First-principles data

Compound, Symmetry, Theory, Calculated energy band gap [eV]
Co1 Tc3 Zr2, "R-3m, No. 166", r²SCAN, 0.00
Br2 F1 Pt1, "Immm, No. 71", r2SCAN+rVV10, 0.00